the gas-phase dissociative ionization e⁻ + MeCpH → C5H5⁺ (SMILES [C]1=CC=CC1) + CH3 + 2 e⁻, parent molecule: 1-methylcyclopentadiene
functional: CCSD(T)//ωB97X-D3(BJ)
remark: a ground state's spin is unsure
E_th (thermochemical, 0 K): 12.88 eV

gas-phase reaction Ta(SiMe3)F4 → TaF4 + SiMe3
functional: r2SCAN-D4//PBE0-D3(BJ)
remark: not checked against measurements
reaction enthalpy for bond cleavage at 298 K: 228.9 kJ/mol

InGaZnO4 quenched into the amorphous state at 270 K ps⁻¹, H atom (neighbours Ga at 1.59 Å (which has 3 O), Zn at 2.13 Å (4 O), In at 2.21 Å (5 O); nearest O at 2.62 and 2.69 Å) at an O vacancy holding one H (charge -1; as H on metal; the missing O was bonded to 2 In, 1 Ga and 1 Zn; nearest metals Ga at 1.8 Å, Zn at 1.9 Å, In at 2.3 Å, In at 3.5 Å and In at 3.6 Å)
functional: LAK on r2SCAN geometries
remark: such values missed their lab check, which had only other elements; a learned potential made the glass; metals trap two of the electrons, and in HSE06 such forms are almost never as stable as charge +1; includes a lasting rearrangement of the glass
²H quadrupole coupling constant C_Q: 0.072 MHz
quadrupolar asymmetry parameter η_Q: 0.23

otherwise hydrogen-covered Si0.75Ge0.25(001)-(2×1) surface, epitaxially strained to the Si lattice parameter (−1.0%), reaction Cl* + H* → HCl(g) (recombinative desorption) at the two atoms of one dimer (Ge-Cl and Ge-H), 2.36 nm² surface cell
functional: transition-state theory on RPBE//r2SCAN+rVV10
remark: r2SCAN+rVV10 missed its lab check on barriers; one random arrangement of the alloy; the products lie above the transition state
log10[k(400 °C)/s⁻¹]: 1.6
log10[k(600 °C)/s⁻¹]: 4.3
log10[k(800 °C)/s⁻¹]: 6.0
log10[k(1000 °C)/s⁻¹]: 7.1

gaseous GaMe3(PMe3), name: trimethyl(trimethylphosphine)gallium
functional: ωB97M-V without VV10//ωB97X-D3(BJ)
remark: not checked against measurements
average static electronic dipole polarizability: 20.1 Å³

La_i in amorphous Si2N2O, total charge +1, E_F halfway between the band edges, sample mean over cells with the metal at each cell's lowest-energy site
functional: PBEsol on r2SCAN geometries
remark: not checked against measurements; a learned potential made the glass; the guest binds to a flaw of the glass in some cells; the glass settled further in some cells
E_sol (ref. bulk La): -2.60 eV
solution energy with a gas-phase La atom as reference: -7.34 eV

OH-terminated amorphous Al2O3 (7.2 OH nm⁻²), reaction O-H* + Ti(NMe2)4 → O-Ti(NMe2)3* + HNMe2 (Ti(NMe2)4 = tetrakis(dimethylamido)titanium), 1.11 nm² supercell
functional: ωB97M-V//r2SCAN+rVV10
remark: not checked against measurements; one patch of a glass that a learned potential made; the slab has a lower form
annealed-surface reaction energy, separated reactants to separated products: -2.32 eV

gas-phase dissociative electron attachment e⁻ + SiF2(NHtBu) → SiF(NHtBu) + F⁻
functional: B2GP-PLYP-D3(BJ)//ωB97X-D3(BJ)
remark: not checked against measurements
E_th (thermochemical, 0 K): 1.18 eV